formula, space group, case, method, remark, result
monoclinic ZrO₂, -, "Os substitutional on Zr, charge +3, spin 1/2, about C1 symmetry, nucleus: O with 1 Os at 1.82 Å and 2 Zr at 2.30 to 2.32 Å, 1.82 Å from the atom with the most spin", r2SCAN on HSE06 geometries, in a test radical the isotropic part was over 25% off the all-electron value, isotropic ¹⁷O hyperfine coupling a -4.19 MHz; axial ¹⁷O hyperfine coupling b (A∥ = a + 2b) -12.9 MHz
hydroxylated (010) surface of β-Ga₂O₃ with OH densities of 5.8 nm⁻² (terminal) and 5.8 nm⁻² (bridging), -, "surface O atom (bonded to H and Ga, and to Mg of the adsorbate; 0.2 Å below the adsorbate-free surface's top heavy atom; one of 2 alike) beside the adsorbed product of the step O-H* + MgCp2 → O-Mg(C5H5)* + CpH, coverage = 0.73/nm2", HSE06 ΔSCF on r2SCAN+rVV10 geometries, "its lab check passed, but had no case like this; the product may have lower forms", "core-level O 1s binding energy (from the vacuum level of the adsorbate-free surface, calibrated to one measured line) 537.04 eV; core-level O 1s binding-energy shift (relative to the substrate's own line) 1.29 eV"
amorphous In-Zn oxide (In:Zn = 1:3), -, "Zn atom (bonded to 4 O; 3.07 Å from the defect) at an O vacancy with one H 3.4 Å away (charge -1; as H on metal; the missing O was bonded to 3 In and 1 Zn; the metals nearest to the vacant site are In at 1.7 Å, Zn at 2.0 Å, Zn at 2.2 Å, Zn at 2.7 Å and Zn at 3.0 Å)", r2SCAN, "such values missed their lab check; a learned potential made the glass; it may ionize in a larger cell; metals trap two of the electrons, and in HSE06 such forms are almost never as stable as charge +1", quadrupole coupling C_Q of ⁶⁷Zn 12.1 MHz; field-gradient asymmetry η 0.44
substitutional Hf on the N site (Hf_N) in freestanding monolayer h-BN, -, -, HSE06, -, most stable charge with Fermi level in mid gap 0.00 e; highest stable charge 1 e; lowest stable charge -1 e
Ti₅Si₃, No. 193, "Ga substitutional on Ti, most favorable crystallographically distinct site, rich conditions limited only by the pure elements or spontaneous vacancies, no other intermetallics or compounds included", r2SCAN, not checked against measurements, "solution energy (Ti-rich, Ga from bulk Ga) 1.82 eV; solution energy (Si-rich, Ga from bulk Ga) 0.52 eV"
β-Si3N4(0001) with 6.0 F and 6.0 NH per nm², -, "ligand transfer F* + SiCl3(CH3) → Cl* + SiFCl2(CH3), which hands Cl to a top Si atom (originally bonded to 3 N and 1 F), 1.50 nm² cell", RPBE//r2SCAN+rVV10, not checked against measurements, "adsorption energy before reaction (negative if bound) 0.23 eV; reaction energy (from the separated reactants to the separated products) 0.25 eV; reaction energy (from the separated reactants to the adsorbed products, before desorption) 0.58 eV; desorption energy of the gaseous product -0.33 eV"
polar orthorhombic (Pca21) Hf0.5Zr0.5O2 with uncompensated vacancies on 3.12% of the O sites, -, "clamped to the polar phase's (001) plane at -2% biaxial strain, in its own lowest orientation, one quasi-random Hf16Zr16O62 cell", HSE06 on r2SCAN+rVV10 geometries, not checked against measurements, calculated band gap (counting any defect levels) 2.34 eV
C on S's site beside C on S's site in the same plane in free-standing monolayer 2H-WS2, -, -, r2SCAN+rVV10 + SOC, such values missed their lab check, transition level above valence band (0/-1) 0.91 eV; transition level below conduction band (0/-1) 0.80 eV; transition level relative to the vacuum level (0/-1) -4.81 eV; transition level above valence band (-1/-2) 2.11 eV; transition level below conduction band (-1/-2) -0.40 eV; transition level relative to the vacuum level (-1/-2) -3.61 eV
amorphous In-Ga mixed oxide with a molar In-to-Ga ratio of 1:1, -, "O atom (neighbours Ga at 1.84 Å (which has 4 O), Ga at 1.84 Å (4 O), In at 2.16 Å (6 O); 3.86 Å from the defect) at an O vacancy (charge 0; the missing O was bonded to 1 In and 2 Ga; nearest metals Ga at 1.4 Å, In at 1.9 Å, Ga at 2.2 Å, In at 3.6 Å and Ga at 3.7 Å)", r2SCAN ΔSCF, not checked against measurements; a learned potential made the glass, core-level O 1s binding-energy shift (relative to its element's mean in the defect-free film) 0.44 eV
NH₂O⁻-induced Ge–Ge cleavage of GeH(OH)₂-GeH₃ in water (cluster model for Ge), -, "associative pathway, 3 additional explicit waters, etchant concentration 1 mol/L", ωB97M-V/SMD//B3LYP-D4, this method missed its lab check, "Gibbs energy of the reactant complex relative to the separated reactants (25 °C) 2.8 kJ/mol; Gibbs energy of the first intermediate relative to the separated reactants (adduct, 25 °C) 5.9 kJ/mol; Gibbs energy of the second transition state relative to the separated reactants (Ge-Ge breaks, 25 °C) 65.8 kJ/mol; Gibbs energy of the second intermediate relative to the separated reactants (with the bond broken and a new group on the center, 25 °C) 46.8 kJ/mol; Gibbs energy of the third transition state relative to the separated reactants (H transfer, 25 °C) 69.6 kJ/mol; Gibbs energy of the product complex relative to the separated reactants (25 °C) -0.8 kJ/mol"
monoclinic HfO₂, -, "Nb–H complex (Nb(Hf)–Hᵢ), charge +1, spin 1/2, about C1 symmetry, nucleus: Nb with 7 O at 2.05 to 2.20 Å and 1 H at 2.33 Å, part of the defect and with the most spin", r2SCAN on HSE06 geometries, not checked against measurements, quadrupole coupling eQVzz/h of ⁹³Nb -76.3 MHz
antipolar Pbca phase of HfO₂ with Gd substituted on 12.5% of the cation sites and 3.12% of the O sites vacant for charge compensation, -, "epitaxial constraint: polar phase (001), biaxial strain +2%, orientation of lowest energy for this phase, 1 SQS, Hf₂₈Gd₄O₆₂", r2SCAN, not checked against measurements, shortest edge of the pseudocubic cell 5.003 Å; middle edge of the pseudocubic cell 5.179 Å; longest edge of the pseudocubic cell 5.379 Å
wurtzite BeO, -, "Li–H complex (Li(Be)–Hᵢ), defect charge 0, Cs point symmetry", r2SCAN, -, bond length H-O (at the defect) 0.964 Å; distance H···O (to the nearest acceptor that the defect's H faces) 2.006 Å; bond length Li-H (at the defect) 1.677 Å; net spin moment 0 μB
4H-SiC, No. 186, "Mo at an interstitial site, 4H polytype, charge +3, spin 3/2, about C3v symmetry, nucleus: C with 4 Si at 1.84 to 1.90 Å, 3.97 Å from the atom with the most spin, mean of 3 alike", PBEsol on HSE06 geometries, the ground state is unsure, isotropic ¹³C hyperfine coupling a 4.66 MHz; axial ¹³C hyperfine coupling b (A∥ = a + 2b) 0.94 MHz; net spin on the atom (in its Voronoi cell) 0.024 electrons
"pyridine adsorbed on hydroxylated α-Al2O3(1-102), with 4.1 terminal OH and 4.1 bridging OH per nm²", -, "molecular adsorbate, areal density 0.82 nm⁻²", r2SCAN+rVV10, -, net Bader charge on the adsorbate 0.00 e; vacuum level shift on adsorption -0.73 eV
Mo(NH)(PF₃)* → MoN(PF₃)* + H* on the Mo/N-terminated β-Mo₂N(001) surface, -, -, harmonic transition-state theory on rev-vdW-DF2, this method missed its lab check on barriers; a ligand is bound by another atom than usual, "log10 of the backward rate constant in s⁻¹ (300 °C, per site at unit coverages) 2.3"
the reaction N(CH3)2* → CH3NCH2* + H* on Si-terminated Mo3Si(110) precovered with 8.9 C per nm², -, 1.35 nm² cell, r2SCAN+rVV10//rev-vdW-DF2, not checked against measurements; the surface itself rearranges; may include a further rebuilding of the surface, reaction energy (each species adsorbed separately) 0.56 eV
the gas-phase reaction Hf(N(CH3)2)3Cp + HOSiH2OSiH2OH → Hf(OSiH2OSiH2OH)(N(CH3)2)2Cp + HN(CH3)2, -, path: direct proton transfer from the second OH; second reactant: a molecular model of a pair of neighbouring silanols; surface modeled: silica, transition-state theory with Eckart tunneling on r2SCAN-D4//ωB97X-D3(BJ), "not checked against measurements; overstated, as the saddle lies below the reactants", "log10 of the rate constant in cm³ molecule⁻¹ s⁻¹ (100 °C, high-pressure limit) -11.4; log10 of the rate constant in cm³ molecule⁻¹ s⁻¹ (200 °C, high-pressure limit) -12.9; log10 of the rate constant in cm³ molecule⁻¹ s⁻¹ (300 °C, high-pressure limit) -13.8; log10 of the rate constant in cm³ molecule⁻¹ s⁻¹ (400 °C, high-pressure limit) -14.5"
regular-density glassy SiO₂ (structure created by bond switching), -, "reaction Si-O + HBr → Si-Br + H-O of one molecule with one Si-O bond, for one representative 1.61 Å Si–O bond, attacked Si coordinated by 4 O, leaving O by 2 Si, Si–O–Si angle 146°", r2SCAN+rVV10, the glass is a bond-switching model, zero-point correction to the energy of the molecule beside the bond before it reacts (relative to the free gas and the empty glass) 0.08 eV
non-crystalline InGaZnO₄ formed by cooling at 3 kelvin per picosecond, -, "O atom (bonded to 3 Ga; 2.52 Å from the defect) at an O vacancy with one H 4.4 Å away (charge +1; as H on metal; the missing O was bonded to 2 Ga and 1 Zn; the metals nearest to the vacant site are Ga at 1.8 Å, Ga at 2.0 Å, Zn at 2.7 Å, Zn at 2.9 Å and Zn at 3.2 Å)", r2SCAN, "not checked against measurements; a learned potential made the glass; without the cell's charged background, about 0.2 eV higher per unit of positive charge; with the core hole its sign may differ", initial-state O 1s binding-energy shift (relative to its element's mean in the defect-free film) 0.26 eV; initial-state O 1s binding-energy shift (relative to the same atom without the defect) -0.09 eV
diamond cubic Si, -, "As–Cl complex (As(Si)–Clᵢ), spin magnetic moments of 1 and 0 μB in charge states +1 and 0, respectively, metastable in charge state 0", DD-r2SCAN, one charge is never the lowest (negative U), mass-weighted displacement ΔQ between the charge states (+1/0) 7.41 amu^½ Å; largest displacement of an atom between the charge states (+1/0) 1.06 Å
surface reaction Si₃H₈_ad → SiH₃SiH₂SiH₂_ad + H_ad on Si-terminated WSi₂(112) (tetragonal phase) in the presence of 8.0 coadsorbed Cl per nm², -, surface cell area 1.24 nm², rev-vdW-DF2, "this method missed its lab check on clean surfaces' barriers; the surface itself rearranges; the layer rearranges into a lower form than its reference; the layer has a lower arrangement that the search missed; counts from the reactant's rearranged layer; the top may be too high, as its layer is in a higher form than the reactant's; may include a further rebuilding of the surface", activation barrier from the adsorbed reactant 0.71 eV
uncovered (111) face of rhodium, -, "Cl atom (in Cl4W; bonded to W) of the adsorbed product of the step WCl5 → WCl4* + Cl*, coverage = 1.01/nm2", r2SCAN on r2SCAN+rVV10 geometries, the product may have lower forms, "Bader charge of Cl (ground state) -0.50 e; Bader charge of Cl (with the core hole, counting its charge) 0.03 e; adsorbate's gain of Bader electrons with the core hole (which overstates the charge transfer) 0.85"
COOH* → CO₂* + H* on Ru(101̄5) already carrying 8.9 × 10¹⁴ CO/cm², -, surface cell area 1.35 nm², harmonic transition-state theory on RPBE//rev-vdW-DF2, "the layer rearranges into a higher form than its reference, and a lower one may exist; the search may have missed a lower arrangement of the layer", "log10 of the forward rate constant in s⁻¹ (200 °C) -2.6; log10 of the forward rate constant in s⁻¹ (300 °C) 0.1; log10 of the forward rate constant in s⁻¹ (400 °C) 2.0; log10 of the backward rate constant in s⁻¹ (300 °C, per site at unit coverages) 1.0"